First-principles data

According to HSE06, Li on Ga's site next to Zn on Ga's site in wurtzite GaN (P63mc) (in its lowest form at each charge) (remark: the pair may not be bound; its two charges lie on unlike sites or axes; not checked against measurements) has a transition level above valence band (-1/-2) of 1.06 eV, a pressure coefficient of the transition level's height above the valence band (-1/-2) of -4 meV/GPa and a pressure coefficient of the transition level's depth below the conduction band (-1/-2) of 42 meV/GPa. According to PBE0-D3(BJ)/SMD//B3LYP-D4, the aqueous oxidation of the Ge-Si bond of GeH2(OH)-SiH3 (a cluster model of SiGe) by ClO⁻ (3 further explicit waters, etchant at 1 mol/L, multistep oxidation) (remark: this method missed its lab check; no saddle was found, so a constrained structure stands in for it) has a Gibbs energy of the first transition state relative to the separated reactants (Ge-O forms, 25 °C) of 38.5 kJ/mol. According to binary-encounter-Bethe (BEB) theory on G0W0 levels//ωB97X-D3(BJ), gaseous MgH(OH) (name: hydrido(hydroxo)magnesium) (remark: not checked against measurements) has a total electron-impact ionization cross section at 12 eV of 0.393 Å², a total electron-impact ionization cross section at 15 eV of 1.37 Å², a total electron-impact ionization cross section at 20 eV of 2.74 Å², a total electron-impact ionization cross section at 30 eV of 4.30 Å², a total electron-impact ionization cross section at 50 eV of 5.37 Å² and a total electron-impact ionization cross section at 70 eV of 5.49 Å². At the PBEsol level, the band of the C-O stretch of O bonded to C and Ir (mixed with the antisymmetric deformation of CH3 bonded to C; C-C stretch of CH bonded to two C; the lower in wavenumber of 2 such; one mode per cell) at the reacting site after the step Si-H* + Ir(acac)3 → Si-Ir(acac)2* + Hacac on H/Si(100)-(2×1) at 1 ML coverage (one H on each dimerized Si) (lateral cell size 1.2 nm²) (remark: the product may have lower forms) shows a harmonic wavenumber of 1371 cm-1. According to r²SCAN, an O atom (bonded to 1 In and 3 Zn; to 1 In and 2 Zn without the defect; 3.81 Å from the defect) at interstitial H (charge -1; as a hydroxyl; nearest metals Zn at 2.4 Å, Zn at 2.4 Å, Zn at 2.4 Å, Ga at 2.6 Å and In at 2.7 Å) in amorphous InGaZnO_x (In/Ga/Zn molar ratio 1/3/2) (remark: such values missed their lab check; a learned potential made the glass; metals trap two of the electrons, and in HSE06 such forms are almost never as stable as charge +1; includes a lasting rearrangement of the glass) has a quadrupole coupling C_Q of ¹⁷O of -2.96 MHz and a field-gradient asymmetry η of 0.82. At the r²SCAN level, decohesion between adjacent (111) planes in indium antimonide (InSb) (F-43m, No. 216) (complementary In- and Sb-terminated surfaces, initial interplanar distance 2.84 Å at the cleavage plane) shows a rigid separation energy (at a rigid opening of 0.15 Å) of 0.041 J/m², a rigid separation energy (at a rigid opening of 0.3 Å) of 0.140 J/m², a rigid separation energy (at a rigid opening of 0.45 Å) of 0.270 J/m², a rigid separation energy (at a rigid opening of 0.6 Å) of 0.413 J/m², a rigid separation energy (at a rigid opening of 0.64 Å) of 0.452 J/m² and a rigid separation energy (at a rigid opening of 0.8 Å) of 0.606 J/m². According to rev-vdW-DF2, solid Bi(C9H18NSe2)3 (C9H18NSe2 has SMILES CCCCN(CCCC)C(=[Se])[Se-]) (molecular crystal in P-1 with Z = 4 in the primitive cell, ordered approximant of a disordered structure) has a density of 1.983 g/cm³. At the HSE06 on r2SCAN geometries level, an O atom (bonded to 3 In; to 4 In without the defect; 2.52 Å from the defect) at interstitial H (charge -1; as H on metal; nearest metals In at 1.7 Å, In at 2.5 Å, In at 3.1 Å, In at 3.3 Å and In at 3.4 Å) in indium zinc oxide (amorphous, 5 In per 1 Zn) (remark: such values missed their lab check; a learned potential made the glass; usually not the lowest form at this charge; includes a lasting rearrangement of the glass) shows a quadrupole coupling C_Q of ¹⁷O of 5.49 MHz. According to r2SCAN+rVV10, the reaction In-O + NH3 → In-NH2 + H-O of one molecule with one In-O bond in amorphous InGaZnO4 (at one 2.12 Å bond picked for a low transition state, with the attacked In bonded to 6 O, and the leaving O to 1 Zn and 2 In at angles of 116° and 138° to the bond, before the molecule comes) (remark: a learned potential made the glass) has a Bader charge of the attacked In of 1.94 e and a Bader charge of the leaving O of -1.27 e. According to LAK on r2SCAN geometries, an In atom (with a share of the trapped electrons; neighbours O at 2.17, 2.18, 2.30 and 2.35 Å; nearest metal In at 2.87 Å; 4.0 Å from the defect) at interstitial H (charge -1; as a hydroxyl; nearest metals Ga at 2.4 Å, Ga at 2.4 Å, In at 3.0 Å, In at 3.0 Å and Zn at 3.3 Å) in amorphous InGaZnO_x (In/Ga/Zn molar ratio 3/1/1) (remark: such values missed their lab check, which had only other elements; a learned potential made the glass; metals trap two of the electrons, and in HSE06 such forms are almost never as stable as charge +1; includes a lasting rearrangement of the glass) has a quadrupole coupling C_Q of ¹¹⁵In of -371 MHz and a field-gradient asymmetry η of 0.26. According to r²SCAN, a self-supporting film (orientation (110), thickness 1.06 nm) of Os-Al compound OsAl (Pm-3m, No. 221) (number of atomic layers N = 5) (remark: not checked against measurements) has an excess energy over the bulk crystal (0 K) of 0.420 eV/atom and an excess energy per nominal surface area (0 K) of 2.65 J/m². At the RPBE on rescaled rev-vdW-DF2 geometries level, rhodium replacing one host atom in the outermost plane of the ruthenium (0001) surface (remark: the same calculation in rev-vdW-DF2 missed its lab check on pure metals) shows a substitution energy (Rh taken from solid Rh, Ru returned to solid Ru) of -0.28 eV and a segregation energy (from the like site 4.2 Å deep, negative if this site is favored) of -0.24 eV. At the HSE06 on r2SCAN geometries level, a Ga atom (bonded to 4 O; 3.39 Å from the defect) at an O vacancy holding two H (charge 0; as two H on metals; the missing O was bonded to 4 In; nearest metals In at 2.1 Å, In at 2.2 Å, In at 2.5 Å, In at 2.5 Å and Ga at 3.6 Å) in amorphous In-Ga-Zn oxide (In:Ga:Zn = 3:1:2) (remark: such values missed their lab check; a learned potential made the glass) shows a quadrupole coupling C_Q of ⁷¹Ga of 9.7 MHz. At the r²SCAN level, the complex formed by zirconium-site aluminum and hafnium-site tungsten in ordered Hf0.5Zr0.5O2 (Pc, No. 7) (ordered alloy, ground-state structure in each charge state) (remark: not checked against measurements) shows a relaxation volume (charge 0) of -8.3 Å³. At the B2GP-PLYP-D3(BJ)//ωB97X-D3(BJ) level, the gas-phase dissociative ionization e⁻ + BMe(NMe2)2 → BMe(NMe2) + NMe2⁺ (rearranged) + 2 e⁻ (remark: not checked against measurements) shows a thermochemical threshold energy at 0 K of 10.33 eV. At the r2SCAN+rVV10 level, t-ZrO2:Ga (P42/nmc) with 6.25% Ga on the cation sublattice and 1.56% charge-compensating V_O on the O sublattice (in-plane lattice fixed to the polar phase's (111) plane at +1% biaxial strain, most stable orientation of this phase, one Zr30Ga2O63 special quasirandom structure) (remark: this method missed its lab check) shows an energy relative to the polar Pca21 film of 0.2 meV per formula unit. According to HSE06, the complex formed by oxygen-site nitrogen and oxygen-site nitrogen in monoclinic zirconium dioxide (P21/c, No. 14) (charge -1, spin 1/2, on the O site with 4 Zr at a mean 2.21 Å and the O site with 4 Zr at a mean 2.21 Å, about Ci symmetry, nucleus: Zr with 6 O at 2.05 to 2.30 Å and 1 N at 2.18 Å, 2.18 Å from the atom with the most spin, mean of 2 alike) (remark: this charge is never the stable one; the isotropic part is numerically unsure by about 3 MHz; the isotropic part lacks core polarization) has an isotropic ⁹¹Zr hyperfine coupling a of -10.9 MHz. At the r2SCAN on r2SCAN+rVV10 geometries level, a Cl atom (in Cl4Nb; bonded to Nb) of reacted NbCl5 (split into Cl4Nb (on Hf and O) and Cl (on Hf)) on pristine (-111) facet of m-HfO2 (surface concentration Γ = 0.76 nm⁻²) (remark: other products may be lower) shows a Bader charge of Cl (ground state) of -0.46 e, a Bader charge of Cl (with the core hole, counting its charge) of 0.13 e and an adsorbate's gain of Bader electrons with the core hole (which overstates the charge transfer) of 0.33. According to r²SCAN, a Ga atom (bonded to 4 O; 2.46 Å from the defect) at interstitial H (charge +1; as a hydroxyl; nearest metals Ga at 2.4 Å, Ga at 2.5 Å, Ga at 2.5 Å, Ga at 2.6 Å and Ga at 3.0 Å) in Ga2O3 in the amorphous phase (remark: not checked against measurements; a learned potential made the glass; without the cell's charged background, about 0.2 eV higher per unit of positive charge; with the core hole its sign may differ) has an initial-state Ga 1s binding-energy shift (relative to its element's mean in the defect-free film) of -0.03 eV and an initial-state Ga 1s binding-energy shift (relative to the same atom without the defect) of 0.12 eV. At the RPBE ΔSCF on r2SCAN+rVV10 geometries level, a surface Pt atom (bonded to 9 Pt, and to O of the adsorbate; level with the adsorbate-free surface's top heavy atom; one of 6 alike) beside reacted O3 (split into O2 (on Pt) and O (on Pt)) on clean Pt(111) (surface concentration Γ = 0.94 nm⁻²) (remark: other products may be lower) shows a core-level Pt 4f7/2 binding energy (from the Fermi level, calibrated to one measured line) of 71.14 eV and a core-level Pt 4f7/2 binding-energy shift (relative to the substrate's own line) of 0.08 eV. At the r2SCAN + Kubo-Greenwood on PBEsol geometries level, Zn randomly substituted for Si in titanium disilicide (TiSi2) (Fddd, No. 70) (9% of Si sites, equivalent to 6.2 per 100 total lattice sites, no thermal vibrations, isotropic average) shows a residual resistivity of 37.7 μΩ cm and a residual resistivity per defect concentration of 6.1 μΩ cm per % of sites. According to harmonic transition-state theory on rev-vdW-DF2, the reaction AlI3* → AlI2* + I* on Al-terminated γ-TiAl(110) precovered with 17.5 F per nm² (simulation cell of 1.37 nm² in the surface plane) (remark: this method missed its lab check on clean surfaces' barriers; the surface itself rearranges; the layer rearranges into a higher form than its reference, and a lower one may exist; it may split as it lands; the layer has a lower arrangement that the search missed; the layer rearranges into a lower form than its reference; the search may have missed a lower arrangement of the layer; may include a further rebuilding of the surface; the path may rise further; only an estimate, as no saddle converged; may be too fast, as any rise to the separated fragments isn't counted) has a log10 of the forward rate constant in s⁻¹ (200 °C) of 8.1, a log10 of the forward rate constant in s⁻¹ (300 °C) of 8.8 and a log10 of the forward rate constant in s⁻¹ (400 °C) of 9.3. According to r2SCAN-D4//ωB97X-D3(BJ), the gas-phase ligand-exchange reaction TaF5 + GeH4 → TaHF4 + GeH3F (remark: not checked against measurements) has a reaction enthalpy at 298 K of 127.1 kJ/mol. At the ωB97X-V level, the reactant complex of the gas-phase ligand exchange MoO2(acac)2 + AlCl3 → MoO2(acac)Cl + Al(acac)Cl2 (singlet; acac: acetylacetonate) shows a Mo-O distance (bond that the reaction breaks) of 1.94 Å, a Mo-O Mayer bond order (bond that the reaction breaks) of 1.16, a Al-Cl distance (bond that the reaction breaks) of 2.14 Å, a Al-Cl Mayer bond order (bond that the reaction breaks) of 1.05, a Mo-Cl distance (bond that the reaction forms) of 4.18 Å and a Mo-Cl Mayer bond order (bond that the reaction forms) of 0.00. According to HSE06, the titanium interstitial in α-bismuth(III) selenide (remark: a lower state may be missing; spin-orbit coupling matters here, and is left out; less sure for a partly filled d or f shell; a charge may not be stable; this method missed its lab check) has a transition level above valence band (+4/+3) of 0.11 eV and a transition level below conduction band (+4/+3) of 0.73 eV. According to LAK on r2SCAN geometries, an O atom (bonded to 2 Ga and 1 Zn; 3.16 Å from the defect) at an O vacancy (charge +2; the missing O was bonded to 2 Ga and 1 Zn; nearest metals Zn at 2.5 Å, Ga at 2.9 Å, Ga at 2.9 Å, Zn at 2.9 Å and Ga at 3.1 Å) in amorphous Ga-Zn oxide (Ga:Zn = 1:1) (remark: such values missed their lab check; a learned potential made the glass; includes a lasting rearrangement of the glass) has a quadrupole coupling C_Q of ¹⁷O of 4.90 MHz. At the HSE06 level, the iron interstitial in diamond-cubic germanium (at the measured lattice, charge +1, spin 3/2, about C3v symmetry, nucleus: Ge with 4 Ge at 2.44 to 2.45 Å, 4.75 Å from the atom with the most spin, mean of 3 alike) shows a net spin on the atom (in its Voronoi cell) of 0.006 electrons, a net s spin on the atom (in its PAW sphere) of 0.001 electrons and a net p spin on the atom (in its PAW sphere) of 0.004 electrons. At the ωB97M-V/C-PCM//B3LYP-D4 level, the aqueous cleavage of the Ge-Si bond of Ge(SiH3)3-SiH3 (a cluster model of SiGe) by water (helped by NH3) (3 further explicit waters, etchant at 1 mol/L, an alternative to the lowest path found, direct path with no adduct) (remark: this method missed its lab check; ωB97M-V's barriers for Ge and SiGe are far above those from measured etch rates) shows a Gibbs energy barrier at 25 °C (largest rise from the reactants or any minimum reached first) of 202.3 kJ/mol. According to r²SCAN, an O atom (bonded to 2 Ga and 1 Zn; 3.04 Å from the defect) at an O vacancy with one H 2.6 Å away (charge -1; as H on metal; the missing O was bonded to 3 In; the metals nearest to the vacant site are In at 1.5 Å, In at 2.0 Å, In at 2.3 Å, Ga at 3.1 Å and Zn at 3.2 Å) in amorphous InGaZnO_x (In/Ga/Zn molar ratio 2/3/1) (remark: not checked against measurements; a learned potential made the glass; metals trap two of the electrons, and in HSE06 such forms are almost never as stable as charge +1; without the cell's charged background, about 0.2 eV higher per unit of positive charge; with the core hole its sign may differ) has an initial-state O 1s binding-energy shift (relative to its element's mean in the defect-free film) of -0.44 eV and an initial-state O 1s binding-energy shift (relative to the same atom without the defect) of 0.07 eV. At the DD-PBE0 + transition-state theory with r2SCAN prefactors level, Cl on O's site in amorphous In-Ga oxide (In:Ga = 1:5) (mean over sites) (remark: a learned potential made the glass; not checked against measurements; a lower hop is often missed; one hop doesn't show how mobile it is) shows a log10 of the lowest-barrier hop's rate per second (charge +1, Cl moves to another place, at 100 °C) of -15.4, a log10 of the lowest-barrier hop's rate per second (charge +1, Cl moves to another place, at 250 °C) of -7.2 and a log10 of the lowest-barrier hop's rate per second (charge +1, Cl moves to another place, at 400 °C) of -2.7. According to RPBE, migration of P along a Σ3 [1-10](112) symmetric tilt grain boundary in fcc-Ir (remark: the same calculation in r2SCAN missed its lab check) has a segregation energy from its most stable site in bulk Ir (negative if bound) of -1.26 eV. At the TASK on r2SCAN geometries level, InGaZnO4 (R3m) with Nb on 6.25% of the In sites (7.7×10²⁰ cm⁻³) (crystal with Ga and Zn in separate layers, periodic array of neutral dopants, at the undoped r2SCAN lattice, site symmetry 3m, no spin-orbit coupling) (remark: not checked against measurements; another form is close in energy, and other methods may prefer it; dopant states pin the Fermi level, so the carrier count is an estimate) shows a mean energy of the lowest minority-spin Nb d level in the conduction band (above the valence band edge) of 4.31 eV, a bottom of the lowest minority-spin Nb d level in the conduction band (above the valence band edge) of 4.26 eV, a top of the lowest minority-spin Nb d level in the conduction band (above the valence band edge) of 4.39 eV, a filling of the lowest minority-spin Nb d level in the conduction band of 0.0 % and a share on Nb of the lowest minority-spin Nb d level in the conduction band of 71 %.